Simulation summary

| Compound | Space group | Case | Functional | Result |
|---|---|---|---|---|
| monoclinic Mg4Cu2S5O | No. 12 | - | SevenNet-0 (machine-learned potential) | B0 61 GPa |
| monoclinic HfZr2NbTe8 | No. 10 | - | rVV10 | formation energy -0.68 eV/atom |
| hexagonal Nb5AlC2 | No. 187 | at the lattice parameters of Zr5AlC2 | MN12-SX | N(E) within ~0.2 eV of EF 0.591 states/eV per atom |
| hexagonal IrGa2Al6 | No. 189 | - | WC | formation energy -0.27 eV/atom |
| famatinite (Cu3SbS4) | - | under uniaxial strain of -0.5% in the [001] direction | PBEsol+D3 | N(E) within ~0.2 eV of EF 0.207 states/eV per atom |
| tetragonal carbon dioxide | No. 136 | - | RPA@r2SCAN | formation energy -1.38 eV/atom |
| hexagonal RuN3O3Br | No. 186 | - | PET-MAD-S 1.6+D3(BJ) (machine-learned potential) | G_VRH 7.26 GPa; isotropic Young's modulus in the Voigt–Reuss–Hill (VRH) scheme 17.80 GPa; c11 22.37 GPa; c12 6.42 GPa; c13 2.36 GPa; c33 30.90 GPa |
| tetragonal Rh5Fe | No. 123 | - | DFT-PBEsol | B0 262 GPa |